First-principles data

* rhombohedral Na$_3$Li$_3$MnI$_8$ in R$\bar{3}$m, No. 166: HSE06 theoretical smallest direct gap 4.25 eV, theoretical electronic band gap E$_g$ with SOC included 4.17 eV